Calculations on Ag$_{5}$Au$_{2}$Zn$_{12}$ (space group No. 12) with r2SCAN yield a principal component of the electric field gradient at the gold site of 7.67 ×10²¹ V/m², an asymmetry parameter η of the Au EFG tensor of 0.70, a magnitude of C$_{Q}$(Au) of 101 MHz and a highest Au NQR frequency of 54.8 MHz.

With r2SCAN, we obtain for HfCo$_{2}$Ir (space group No. 123) a principal component of the electric field gradient at the iridium site of -24.7 ×10²¹ V/m², an asymmetry parameter η of the Ir EFG tensor of 0.00, a magnitude of C$_{Q}$(Ir) of 488 MHz and a highest Ir NQR frequency of 244 MHz.

Calculations on Hf$_{4}$AuGaN$_{2}$ (space group No. 187) with r2SCAN yield a principal component of the electric field gradient at the gold site of -53.4 ×10²¹ V/m², an asymmetry parameter η of the Au EFG tensor of 0.00, a magnitude of C$_{Q}$(Au) of 706 MHz and a highest Au NQR frequency of 353 MHz.

With r2SCAN+rVV10, we obtain for CsTl$_{2}$HgCl$_{5}$ (space group No. 140) a principal component of the electric field gradient at the mercury site of -8.45 ×10²¹ V/m², an asymmetry parameter η of the Hg EFG tensor of 0.00, a magnitude of C$_{Q}$(Hg) of 79.1 MHz and a highest Hg NQR frequency of 39.6 MHz.

With r2SCAN, we obtain for Sr$_{3}$IrAu (space group No. 12) a principal component of the electric field gradient at the iridium site of 5.72 ×10²¹ V/m², an asymmetry parameter η of the Ir EFG tensor of 0.76, a magnitude of C$_{Q}$(Ir) of 113 MHz, a highest Ir NQR frequency of 61.7 MHz, a principal component of the electric field gradient at the gold site of 14.1 ×10²¹ V/m² and an asymmetry parameter η of the Au EFG tensor of 0.81.

Calculations on Ag$_{2}$IrF$_{6}$ (space group No. 136) with r2SCAN yield a principal component of the electric field gradient at the silver site of 3.85 ×10²¹ V/m², an asymmetry parameter η of the Ag EFG tensor of 0.56, a principal component of the electric field gradient at the iridium site of -44.2 ×10²¹ V/m², an asymmetry parameter η of the Ir EFG tensor of 0.19, a magnitude of C$_{Q}$(Ir) of 872 MHz and a highest Ir NQR frequency of 438 MHz.

With r2SCAN+rVV10, we obtain for monoclinic Rb3CeBi2S6 (space group C2/m) a principal component of the electric field gradient at the bismuth site of -0.98 ×10²¹ V/m², an asymmetry parameter η of the Bi EFG tensor of 0.01, a magnitude of C$_{Q}$(Bi) of 10.0 MHz and a highest Bi NQR frequency of 1.67 MHz.

With r2SCAN, we obtain for ScCu2Au (space group I4/mmm) a principal component of the electric field gradient at the gold site of -9.35 ×10²¹ V/m², an asymmetry parameter η of the Au EFG tensor of 0.00, a magnitude of C$_{Q}$(Au) of 124 MHz and a highest Au NQR frequency of 61.8 MHz.

Calculations on AuBi2Te (space group R-3m) with r2SCAN+rVV10 yield a principal component of the electric field gradient at the gold site of 4.97 ×10²¹ V/m², an asymmetry parameter η of the Au EFG tensor of 0.00, a magnitude of C$_{Q}$(Au) of 65.7 MHz and a highest Au NQR frequency of 32.8 MHz.

Calculations on IrZnSn$_{4}$ (space group No. 12) with r2SCAN yield a principal component of the electric field gradient at the iridium site of 2.81 ×10²¹ V/m², an asymmetry parameter η of the Ir EFG tensor of 0.63, a magnitude of C$_{Q}$(Ir) of 55.4 MHz and a highest Ir NQR frequency of 29.5 MHz.

Calculations on Ta$_{5}$Mo$_{4}$Au (space group No. 123) with r2SCAN yield a principal component of the electric field gradient at the gold site of -13.6 ×10²¹ V/m², an asymmetry parameter η of the Au EFG tensor of 0.00, a magnitude of C$_{Q}$(Au) of 180 MHz and a highest Au NQR frequency of 89.8 MHz.

With r2SCAN+U, we obtain for SmNiO$_{3}$ (space group No. 62) a principal component of the electric field gradient at the nickel site of -0.74 ×10²¹ V/m², a magnitude of C$_{Q}$(Ni) of 2.91 MHz and a highest Ni NQR frequency of 1.59 MHz.

With r2SCAN, we obtain for NiRh2Pt (space group I-4m2) a principal component of the electric field gradient at the platinum site of 1.36 ×10²¹ V/m² and an asymmetry parameter η of the Pt EFG tensor of 0.00.

With r2SCAN, we obtain for Mg$_{5}$Rh$_{4}$Au (space group No. 123) a principal component of the electric field gradient at the gold site of -16.7 ×10²¹ V/m², an asymmetry parameter η of the Au EFG tensor of 0.00, a magnitude of C$_{Q}$(Au) of 221 MHz and a highest Au NQR frequency of 110 MHz.

With r2SCAN, we obtain for YAgHg$_{2}$F$_{8}$ (space group No. 97) a principal component of the electric field gradient at the mercury site of 18.2 ×10²¹ V/m² and an asymmetry parameter η of the Hg EFG tensor of 0.54.

Calculations on Sc3HfAl4 (space group Pmma) with r2SCAN yield a principal component of the electric field gradient at the hafnium site of 5.98 ×10²¹ V/m², an asymmetry parameter η of the Hf EFG tensor of 0.31, a magnitude of C$_{Q}$(Hf) of 487 MHz and a highest Hf NQR frequency of 103 MHz.

Calculations on Sr$_{2}$AuSn (space group No. 11) with r2SCAN yield a principal component of the electric field gradient at the gold site of 36.5 ×10²¹ V/m², an asymmetry parameter η of the Au EFG tensor of 0.76, a magnitude of C$_{Q}$(Au) of 483 MHz and a highest Au NQR frequency of 263 MHz.

Calculations on Ni$_{5}$PtAl$_{2}$ (space group No. 55) with r2SCAN yield a principal component of the electric field gradient at the platinum site of -18.5 ×10²¹ V/m² and an asymmetry parameter η of the Pt EFG tensor of 0.42.

With r2SCAN+rVV10, we obtain for monoclinic CsK3U2Te6 (space group C2/m, #12) a principal component of the electric field gradient at the cesium site of -8.24 ×10²¹ V/m², an asymmetry parameter η of the Cs EFG tensor of 0.50, a magnitude of C$_{Q}$(Cs) of 0.683 MHz and a highest Cs NQR frequency of 0.143 MHz.

With r2SCAN, we obtain for CsHgZnF6 (space group Imma) a principal component of the electric field gradient at the mercury site of -6.33 ×10²¹ V/m² and an asymmetry parameter η of the Hg EFG tensor of 0.90.

Calculations on Ba$_{2}$PtZn$_{3}$Ga$_{4}$ (space group No. 115) with r2SCAN yield a principal component of the electric field gradient at the platinum site of 23.3 ×10²¹ V/m² and an asymmetry parameter η of the Pt EFG tensor of 0.00.

With r2SCAN, we obtain for AuAsF$_{6}$ (space group No. 206) a principal component of the electric field gradient at the gold site of 9.49 ×10²¹ V/m², an asymmetry parameter η of the Au EFG tensor of 0.00, a magnitude of C$_{Q}$(Au) of 126 MHz and a highest Au NQR frequency of 62.8 MHz.

Calculations on HgSO4·3H2O (space group Cc) with r2SCAN+rVV10 yield a principal component of the electric field gradient at the mercury site of 20.7 ×10²¹ V/m², an asymmetry parameter η of the Hg EFG tensor of 0.87, a magnitude of C$_{Q}$(Hg) of 193 MHz and a highest Hg NQR frequency of 108 MHz.

Calculations on K$_{3}$NaHg$_{2}$F$_{9}$ (space group No. 164) with r2SCAN yield a principal component of the electric field gradient at the mercury site of 0.97 ×10²¹ V/m² and an asymmetry parameter η of the Hg EFG tensor of 0.00.

With r2SCAN, we obtain for Ta$_{2}$Rh$_{2}$Au (space group No. 127) a principal component of the electric field gradient at the gold site of 13.6 ×10²¹ V/m², an asymmetry parameter η of the Au EFG tensor of 0.00, a magnitude of C$_{Q}$(Au) of 180 MHz and a highest Au NQR frequency of 89.9 MHz.

With r2SCAN, we obtain for ZrOsP (space group No. 62) a principal component of the electric field gradient at the osmium site of 7.48 ×10²¹ V/m² and an asymmetry parameter η of the Os EFG tensor of 0.16.

With r2SCAN, we obtain for IrPd$_{3}$Ge$_{4}$ (space group No. 6) a principal component of the electric field gradient at the iridium site of -9.24 ×10²¹ V/m², an asymmetry parameter η of the Ir EFG tensor of 0.70, a magnitude of C$_{Q}$(Ir) of 182 MHz and a highest Ir NQR frequency of 98.3 MHz.

With r2SCAN+rVV10, we obtain for C$_{6}$H$_{18}$CoHgN$_{4}$S$_{5}$Sb$_{2}$ (space group No. 2) a principal component of the electric field gradient at the mercury site of 29.6 ×10²¹ V/m², an asymmetry parameter η of the Hg EFG tensor of 0.52, a magnitude of C$_{Q}$(Hg) of 277 MHz and a highest Hg NQR frequency of 145 MHz.

With r2SCAN, we obtain for AuRhS$_{2}$ (space group No. 166) a principal component of the electric field gradient at the gold site of -48.5 ×10²¹ V/m², an asymmetry parameter η of the Au EFG tensor of 0.00, a magnitude of C$_{Q}$(Au) of 641 MHz and a highest Au NQR frequency of 321 MHz.

With r2SCAN, we obtain for Sc$_{2}$OsZn (space group No. 123) a principal component of the electric field gradient at the osmium site of 18.4 ×10²¹ V/m² and an asymmetry parameter η of the Os EFG tensor of 0.00.

Calculations on AuIn$_{6}$Ge$_{2}$ (space group No. 189) with r2SCAN yield a principal component of the electric field gradient at the gold site of 3.28 ×10²¹ V/m², an asymmetry parameter η of the Au EFG tensor of 0.00, a magnitude of C$_{Q}$(Au) of 43.4 MHz and a highest Au NQR frequency of 21.7 MHz.

With r2SCAN, we obtain for CaPtIn3 (space group Pnma) a principal component of the electric field gradient at the platinum site of 3.12 ×10²¹ V/m² and an asymmetry parameter η of the Pt EFG tensor of 0.15.